4H-SiC [P63mc], P on C's site next to P on Si's site, on the hexagonal site of C and the quasi-cubic site of Si, net spin 1 μB at charge +1 and 0 μB at charge 0
functional: DD-r2SCAN
remark: one charge is never the lowest (negative U); such barriers missed their lab check, and real ones can be far lower
Marcus capture barrier (electron capture at charge +1): 0.00 eV
Marcus capture barrier (hole capture at charge 0): 1.23 eV

SiH3CH2CHCH2 adsorbed on Co/Si-terminated CoSi2(110)
functional: rev-vdW-DF2
remark: this method missed its lab check
adsorption energy (negative if bound): -1.37 eV
formation energy (against CH4(g), SiH4(g) and H2(g)): 1.67 eV

N<sub>2</sub>H<sub>4</sub>* → NH<sub>2</sub>NH* + H* on acac-precovered Ir(111) (1.9 acac/nm²), 1.61 nm² cell, acac: acetylacetonate
functional: harmonic transition-state theory on optB88-vdW//rev-vdW-DF2
remark: the same calculation in rev-vdW-DF2 missed its lab check on clean surfaces' barriers
log10 of the forward rate constant in s⁻¹ (200 °C): 5.8
log10 of the forward rate constant in s⁻¹ (300 °C): 6.8
log10 of the forward rate constant in s⁻¹ (400 °C): 7.6
log10 of the backward rate constant in s⁻¹ (300 °C, per site at unit coverages): 6.9

amorphous GaZnO_x (Ga/Zn = 1/1), O atom (bonded to 1 Ga and 3 Zn at 1.85 to 2.12 Å), undefected host, quenched structure no. 7
functional: r²SCAN
remark: such values missed their lab check; a learned potential made the glass
quadrupole coupling C_Q of ¹⁷O: 3.03 MHz
field-gradient asymmetry η: 0.53

thermal ALD of ZrSi2 on Si-terminated ZrSi2(021) (axes c < a < b) from ZrF4, then SiH3CH3, doses: 10 Pa for 2 s then 100 Pa for 10 s, with 5 s purges
functional: a mean-field microkinetic model on RPBE//rev-vdW-DF2 (worse than guessing on published processes)
remark: this model missed its lab check; saturation is unsure, as dense layers rebuild the surface; no growth of ZrSi2, with solid C favoured; that may be false, as this functional puts deposition too far uphill
net Si growth per cycle (400 °C): 0.00 atoms/nm²
net Zr growth per cycle (400 °C): 0.00 atoms/nm²

a Si dangling bond (backed by one Ge, one O and one Si) near the interface of HfO2/SiO2 on Si0.5Ge0.5(001) strained to Si, 0.4 Å into the Si0.5Ge0.5 from interface 4, the lower (001) face of Si0.5Ge0.5 against SiO2, total charge +1, reaction: Si-H → bare Si + H in a nearby bond
functional: r²SCAN
remark: one path at one site in one model; the same calculation in HSE06 missed its lab check
reverse barrier: 0.87 eV

gas-phase abstraction Cu(P(CH3)3)(acac) + Cl → Cu(CH3C(O)CHC(CH2)O)(P(CH3)3) + HCl, acac: acetylacetonate
functional: transition-state theory with Eckart tunneling on r2SCAN-D4//ωB97X-D3(BJ)
remark: not checked against measurements; overstated, as the saddle lies below the reactants; the pair may be trapped as a complex
log10 of the rate constant in cm³ molecule⁻¹ s⁻¹ (100 °C, high-pressure limit): -9.4
log10 of the rate constant in cm³ molecule⁻¹ s⁻¹ (200 °C, high-pressure limit): -9.3
log10 of the rate constant in cm³ molecule⁻¹ s⁻¹ (300 °C, high-pressure limit): -9.3
log10 of the rate constant in cm³ molecule⁻¹ s⁻¹ (400 °C, high-pressure limit): -9.3

zirconium trialuminide (Al<sub>3</sub>Zr) [I4/mmm, no. 139], freestanding 1.22 nm thick membrane with (101) surface orientation, made, D0₂₃, 25 atomic layers, symmetric Al termination, cleaved 0.49 Å above the next Al plane
functional: PBEsol on rescaled r2SCAN geometries
remark: not checked against measurements
excess energy over the bulk crystal (0 K, surplus atoms referred to Al metal): 0.344 eV/atom
excess energy per nominal surface area (0 K, surplus atoms referred to Al metal): 1.96 J/m²

BPSG (Si<sub>28</sub>B<sub>6</sub>P<sub>4</sub>O<sub>75</sub> model, Si:B:P = 14:3:2), reaction Si-O + HBr → Si-Br + H-O of one molecule with one Si-O bond, for a single site chosen for its low-energy transition state, bond length 1.62 Å, the Si under attack bound to 4 O and the departing O to 1 B and 1 Si at 123° to that bond
functional: transition-state theory on r2SCAN+rVV10
remark: not checked against measurements; the glass is a bond-switching model; may be several orders of magnitude too high; rough, as the saddle's unstable mode wasn't resolved; a higher saddle may lie on the way; no tunnelling or back reaction
log10 of the rate constant in s⁻¹ (once the molecule is beside the bond, 25 °C): -7.5
log10 of the rate per bond in s⁻¹ (in equilibrium with the gas at 1 bar, 25 °C): -9.6

the reaction Cu(P(CH3)3)(acac)* → Cu(P(CH3)3)* + acac* on Al-terminated θ-CuAl2(001) precovered with 21.9 Cu per nm², 1.83 nm² cell, acac: acetylacetonate
functional: RPBE//rev-vdW-DF2
remark: the saddle has no imaginary mode on a rigid slab; the surface itself rearranges; counts from the reactant's rearranged layer; the layer is metastable
energy of the transition state relative to the gas-phase reactant: -0.10 eV

monoclinic HfO2 [P21/c], Lu on Hf's site next to interstitial Li, charge 0, atom: Li with 5 O at 1.81 to 2.19 Å, 2 Hf at 2.44 to 2.83 Å and 1 Lu at 2.59 Å, part of the defect
functional: r2SCAN ΔSCF
remark: such values missed their lab check, which had only other elements
core-level Li 1s binding-energy shift (relative to Li on Hf's site at charge -3): 1.00 eV
initial-state part of the Li 1s shift (relative to Li on Hf's site at charge -3): 1.70 eV
final-state (screening) part of the Li 1s shift (relative to Li on Hf's site at charge -3): -0.70 eV

Mo diffusion along the Σ5 (210)[001] symmetric tilt grain boundary in fcc Rh
functional: r²SCAN
remark: this method missed its lab check
activation energy including any defect formation (along [001]): 2.13 eV
activation energy including any defect formation (along [1-20]): 2.46 eV
activation energy in the easiest direction minus the bulk's: -1.80 eV
activation energy in the easiest direction minus the bulk's, plus the segregation energy: -1.86 eV

hafnium monocarbide (HfC) [Fm-3m, no. 225], Ge<sub>C</sub>
functional: RPBE on r2SCAN geometries
remark: not checked against measurements
solution energy (against bulk Ge and diamond): 3.38 eV

wurtzite GaN [P63mc], Fe on Ga's site next to Li on Ga's site, charge +1, spin 3, about Cs symmetry, nucleus: Ga with 4 N at 1.93 to 1.95 Å, 5.57 Å from the atom with the most spin, mean of 2 alike
functional: HSE
remark: may be spin-contaminated
quadrupole coupling eQVzz/h of ⁶⁹Ga: 14.3 MHz
field-gradient asymmetry η: 0.08
net spin on the atom (in its Voronoi cell): -0.007 electrons
net s spin on the atom (in its PAW sphere): -0.006 electrons
net p spin on the atom (in its PAW sphere): -0.011 electrons
net d spin on the atom (in its PAW sphere): 0.009 electrons

fluorinated anatase TiO<sub>2</sub>(101), with 5.2 terminal F and 5.2 bridging F per nm², O atom (bonded to H and C, and to Ti of the surface; donating an H bond to F) of intact adsorbed MeOH, adsorption density 0.86 nm⁻²
functional: r2SCAN+rVV10
bond length O-H: 0.98 Å
bond length O-C: 1.44 Å
bond length O-Ti (to the surface): 2.18 Å
hydrogen-bond length from H to its acceptor (donated to F): 1.76 Å
height above the adsorbate-free surface's top heavy atom: 0.1 Å

InGaZnO<sub>4</sub> quenched into the amorphous state at 270 K ps⁻¹, O atom (neighbours In at 2.09 Å (which has 3 O), In at 2.20 Å (5 O), In at 2.30 Å (6 O); 3.23 Å from the defect) at an O vacancy (charge 0; the missing O was bonded to 3 In and 1 Ga; nearest metals In at 1.5 Å, In at 2.1 Å, In at 2.4 Å, Ga at 2.8 Å and In at 3.7 Å), 1 eV smearing, energy calibration from the experimental ZnO peak position
functional: LAK with a full core hole on r2SCAN geometries
remark: not checked against measurements; a learned potential made the glass
peak cross-section of the O K-edge absorption (1st of 3 peaks): 0.82 Mb
peak cross-section of the O K-edge absorption (2nd of 3 peaks): 0.67 Mb
peak cross-section of the O K-edge absorption (3rd of 3 peaks): 0.46 Mb

α-cristobalite SiO2(101) with 4.9 single silanols per nm², band of the O-H stretch of OH bonded to Ga (2 modes per cell) at the reacting site before the step Ga-O-H* + HfCl4 → Ga-O-HfCl3* + HCl (earlier: GaMe3 binds at O-H and loses Me as CH4, then H2O replaces the grafted group's Me with OH, releasing CH4 (twice)), 1.6 nm² cell
functional: rev-vdW-DF2
mean length of the stretching bonds: 0.971 Å

the reaction [CH3][N]1[Si]2[N]([CH3])[C]12[CH3]* → cyclo[C(CH3)(NCH3)N(CH3)Si]* on Ni/Si-terminated NiSi(010) (axes b < a < c)
functional: rev-vdW-DF2
remark: not checked against measurements; a bond is so stretched that an adsorbate may be little more than its pieces
reaction energy (each species adsorbed separately): 0.26 eV

Ta2Si [I4/mcm], free-standing 0.72 nm thick (100) film, 7 atomic layers, both faces Si-terminated, 300 K, current along [001]
functional: PBEsol + non-self-consistent spin-orbit coupling on rescaled r2SCAN geometries
remark: not checked against measurements
ballistic conductance per width: 5.98 G₀/nm
ballistic conductance per cross-sectional area: 0.647 ×10¹⁵ S/m²
ratio to the bulk's ballistic conductance per area: 2.00
ratio to the bulk's conductivity (at the same constant relaxation time): 2.10

bromellite (beryllia), B<sub>Be</sub>-H<sub>i</sub> associate, charge 0, Cs symmetry, atom: the defect's B, with 1 H and 3 O as neighbours
functional: r²SCAN
single-atom (Einstein) wavenumber (stiffest axis, with all other atoms held): 1018 cm-1
single-atom (Einstein) wavenumber (middle axis, with all other atoms held): 833 cm-1
single-atom (Einstein) wavenumber (softest axis, with all other atoms held): 815 cm-1

formation of CH<sub>3</sub>CH(CH<sub>3</sub>)CH<sub>3</sub>* and Al* from Al(CH<sub>3</sub>CH(CH<sub>2</sub>)CH<sub>3</sub>)* and H* on the Al/Ru-terminated (110) surface of RuAl
functional: RPBE//rev-vdW-DF2
remark: this method puts whole depositions too far uphill
reaction energy (each species adsorbed separately): 0.45 eV

cobalt aluminide (CoAl) [Pm-3m, no. 221], freestanding 1.91-nm-diameter nanowire oriented along the [110] direction, 102 atoms per unit cell, composition Al<sub>51</sub>Co<sub>51</sub>, T = 300 K, transport along the wire axis, projected onto atomic spheres
functional: GGA-PBEsol
remark: the k-mesh may miscount a channel
share of the ballistic conductance (on the undercoordinated atoms): 65.0 %

Cd-doped wurtzite ZnO with Cd on 8.33% of cation sites, (0001) film, -3% epitaxial strain, one Zn<sub>44</sub>Cd<sub>4</sub>O<sub>48</sub> SQS supercell
functional: DFT-LDA
remark: not checked against measurements
lattice constant a: 3.121 Å
lattice constant c: 5.353 Å

the reaction 9 Cu(P(CH3)3)Cp(g) + 7 Al(CH3)3(g) → Cu9Al4(s) + 3 Al(CH3)2Cp(g) + 6 CpH(g) + 9 P(CH3)3(g) + 15/2 C2H4(g) + 9/2 H2(g)
functional: optB88-vdW//rev-vdW-DF2
remark: this method missed its lab check, putting depositions too far uphill
electronic reaction energy: 1.12 eV
reaction free energy with each gas at 1 bar (200 °C): -7.16 eV
reaction free energy with each gas at 1 bar (300 °C): -8.64 eV
reaction free energy with each gas at 1 bar (400 °C): -10.08 eV